DFT results

Mg3Ag2P2Se (P4/mmm, No. 123) by r2SCAN meta-GGA → DOS within ~0.2 eV of E_F 0.366 states/eV per atom
Co2NiPd (P4/nmm, No. 129) by HSE06 hybrid DFT → DOS within ~0.2 eV of E_F 0.381 states/eV per atom, spin polarization ratio near the Fermi energy -44.36 %, highest spin magnetic moment among all atomic sites 2.230 μB